amorphous In-Ga oxide (In:Ga = 1:1), Ga atom (bonded to 4 O; 2.80 Å from the defect) at an O vacancy holding one H (charge +1; as H on metal; the missing O was bonded to 1 In and 2 Ga; nearest metals Ga at 1.7 Å, In at 2.2 Å, Ga at 2.8 Å, In at 3.4 Å and Ga at 3.6 Å); r2SCAN (remark: such values missed their lab check; a learned potential made the glass; includes a lasting rearrangement of the glass); nuclear quadrupole coupling constant C_Q of ⁷¹Ga -27.5 MHz; EFG asymmetry parameter η 0.28
freestanding SnO2 thin film with (001) surfaces and 4 cation layers derived from the orthorhombic α-PbO2-type structure (Pbcn), indexed with a = 4.7 Å, b = 5.7 Å, c = 5.2 Å, no adsorbates; one-shot HSE06 on r2SCAN+rVV10 orbitals and geometries (remark: not checked against measurements; it may have no barrier to the lower form; a one-shot gap may be too wide; only metastable; the k-mesh can miss a band edge); bulk-based electron affinity of the surface with the higher vacuum level 6.17 eV; E_ea relative to the bulk conduction-band edge (face with the lower vacuum energy) 5.99 eV
β polymorph of Ga2O3 (C2/m) with 6.3×10²⁰ tungsten atoms per cm³ in place of 1.67% of its gallium atoms, dopants: neutral and periodic, site neighbors: 6 O, lattice: undoped r2SCAN, site symmetry: m, SOC: off; r2SCAN (remark: not checked against measurements; dopant states pin the Fermi level, so the carrier count is an estimate); spin magnetic moment per dopant atom 2.82 μ_B; site-projected magnetic moment of W 2.15 μ_B; magnetic moment on the ligands of W 0.10 μ_B
hydroxylated α-Al2O3 (0001) facet with bridge-bonded OH at a surface concentration of 15.3/nm², surface O atom (bonded to 2 Al, and to Al of the adsorbate; accepting an H bond from O; 0.1 Å above the adsorbate-free surface's top heavy atom) beside the adsorbed product of the step O-AlEt2* + H2O → O-AlEt(OH)* + C2H6 (earlier: AlEt3 monomer binds at O-H and loses Et as C2H6), adsorbed at an areal density of 0.73/nm²; r2SCAN+rVV10 (remark: the product may have lower forms); min. O-Al bond distance 1.80 Å; longest O–Al bond 1.90 Å; O–Al bond length to the adsorbate 1.76 Å; H-bond distance as acceptor, measured to the H on the donor O 2.26 Å
gas-phase reaction Zn(iPr)2 + HF → Zn(iPr)F + C3H8; CCSD(T)//PBE0-D3(BJ) (remark: not checked against measurements; the barrier from the reactants' complex may be much higher); apparent enthalpy barrier of the single step at 298 K, relative to infinitely separated reactants 35.4 kJ/mol
InGaZnO4 in P2/m, vacancy of Zn next to interstitial H, Ga and Zn ordered in rows, charge 0, spin 1/2, about C1 symmetry, nucleus: O with 1 Ga at 1.89 Å and 1 Zn at 2.00 Å, with the most spin; HSE06 (remark: this charge is never the stable one); a_iso(¹⁷O) -47.1 MHz; A_dip(¹⁷O) (A∥ = A_iso + 2A_dip) -129 MHz; ¹⁷O quadrupole coupling constant -14.3 MHz; EFG asymmetry parameter η 0.40; Voronoi spin population of the atom 0.870 electrons; s-orbital spin population in the atom's PAW sphere 0.012 electrons
the gas-phase oxygen transfer MoO2Br2 + CO → MoOBr2 + CO2; CCSD(T)//ωB97X-D3(BJ) (remark: the same calculation in ωB97M-V missed its lab check on transition metals' reaction enthalpies); H(products) − H(reactants) at 298 K 69.0 kJ/mol
LaRhIn in P-62m, cell and coordinates from the r²SCAN meta-GGA; LAK + Boltzmann transport with a constant mean free path (remark: the same calculation in r2SCAN missed its lab check); single-band carrier concentration at 295 K from the absolute value of the mean R_H 24.1 ×10²² cm⁻³; μ_H(295 K) per nm of mean free path 0.143 cm² V⁻¹ s⁻¹